formula	symmetry	case	method	remark	E_vac − E_VBM [eV]
thallium indium fluoride TlInF3	C2/m	(110)-oriented surface, thickness t = 4.2 Å	r²SCAN	-	6.7
rubidium potassium cadmium oxide RbKCdO2	I4mm	(110)-oriented surface, thickness t = 11.3 Å	WC	-	3.6
barium strontium cadmium arsenide BaSrCdAs2	Cmc2_1	(010)-oriented surface, thickness t = 8.7 Å	MS-PBEl	-	2.5
RbVBr3	-	(10-10) film, about 13 Å thick, with Cs for the outermost Rb	HSE06	doubtful: this k-mesh is coarse for a metal	4.2
hafnium zirconium titanium selenide HfZrTi2Se8	-	free-standing 2D crystal	rev-vdW-DF2	-	5.5
Cd3HgS2Se2	R3m	(11-20) surface, 4.2 Å film	HSE06	-	6.3
cesium rubidium bromide CsRb4Br5	I4/mmm	(001)-oriented surface, thickness t = 17.3 Å	PBEsol	-	5.8
barium tantalum oxide Ba2Ta2O7	C2/m	(110)-oriented surface, thickness t = 12.4 Å	PBEsol	-	6.1
rubidium copper telluride RbCuTe3	C2/c	(001)-oriented surface, thickness t = 3.8 Å	vdW-DF3-opt2	-	5.0
Mg2SeI2	-	Te-for-Se substitution in a sheet, substitution level 1/9	vdW-DF3-opt1	-	6.3
In2Ga2AsSb3	P3m1	(11-20) surface, 11.0 Å film	HSE06	-	5.0
GeSi2O6	C2/c	(001)-oriented surface, thickness t = 9.0 Å	PBEsol	-	8.2
indium gallium sulfide InGaS2	P6_3mc	free-standing 2D crystal, layer count 2	rev-vdW-DF2	doubtful	6.5
tantalum molybdenum rhenium selenide TaMoReSe6	Cm	free-standing 2D crystal, layer count 3	HSE12	doubtful	5.5
hafnium vanadium oxide HfVO4	-	(001) surface slab, ~10 Å thick ({110} of the parent tetragonal lattice)	HSE06	-	9.0
α-cristobalite GeO2	P4_12_12	(101)-oriented surface, thickness t = 8.2 Å	optB86b-vdW	-	8.7